formula, symmetry, theory, remark, result
I6In2RbY, R3, r2SCAN, -, hole mass (harmonic mean over directions) 0.806 m_e; shear modulus (Hill average) 1.80 GPa; Young's modulus (Hill average) 5.13 GPa; elastic constant C11 14.54 GPa; elastic constant C12 12.55 GPa
LaCuO2, P63/mmc, rev-vdW-DF2, doubtful, hole mass (harmonic mean over directions) 2.840 m_e
CsAlTe2, C2/c, optPBE-vdW, -, hole mass (harmonic mean over directions) 0.924 m_e
ordered TlGaS1.5Te0.5, P3m1, HLE17, -, hole mass (harmonic mean over directions) 0.409 m_e